- Ca2ZnNAs (P4/mmm): r2SCAN electronic density of states near the Fermi level (within about 0.4 eV) 0.092 states/eV per atom
- Co4InSe8 (F-43m), Bi substituting for In, 1 in 4: r2SCAN electronic density of states near the Fermi level (within about 0.4 eV) 0.532 states/eV per atom
- YRhPtSi₂ (P4/nmm, #129), neutral yttrium vacancy defect, calculated in a cell of 40 atoms: WC electronic density of states near the Fermi level (within about 0.4 eV) 0.355 states/eV per atom
- cubic perovskite SrFeO3 (Pm-3m), Ba substituting for Sr, 1 in 7: PBEsol electronic density of states near the Fermi level (within about 0.4 eV) 0.245 states/eV per atom, spin polarisation near the Fermi level -31.62 %, M_tot per cell 23.69 μB, largest single-site spin moment (m_max) 2.686 μB
- L12 CrPt₃ (Pm3̄m, #221), calcium incorporated on the chromium sublattice, 1 of 8 replaced: PBEsol electronic density of states near the Fermi level (within about 0.4 eV) 1.080 states/eV per atom, spin polarisation near the Fermi level 56.96 %, largest single-site spin moment (m_max) 2.714 μB
- Y₆RuIn₂ (P31m, #157), germanium incorporated on the indium sublattice, 1 of 6 replaced: PBEsol electronic density of states near the Fermi level (within about 0.4 eV) 1.067 states/eV per atom
- TaV₂W₃ (P4/mmm, #123), molybdenum incorporated on the tungsten sublattice (next to 8 V and 6 W), 1 of 12 replaced: PBEsol electronic density of states near the Fermi level (within about 0.4 eV) 0.804 states/eV per atom
- GeSi₈C₃ (Pmm2, #25): r2SCAN electronic density of states near the Fermi level (within about 0.4 eV) 0.080 states/eV per atom